At the rev-vdW-DF2//r2SCAN+rVV10 level, the reaction O-SiI3* + NH3 → O-SiI2(NH2)* + HI (co-reactant's ligand exchange; following O-H* + SiI4 → O-SiI3* + HI; the grafted Si is bonded to one O of the surface) on (101) face of α-cristobalite (SiO2) bearing 4.9 single silanols (≡Si–OH) per square nanometre (periodic cell with a 1.63 nm² cross section) (remark: not checked against measurements) shows an adsorption energy E_ads of the reactant (negative = exothermic) of -0.71 eV, an E_rxn (non-interacting reactants to non-interacting products) of -0.02 eV, a net energy change from isolated reactants to isolated products at the most favorable site examined of -0.11 eV, an E(adsorbed products before desorption) − E(separated reactants) of -0.40 eV and a desorption energy of the gas-phase product of 0.37 eV.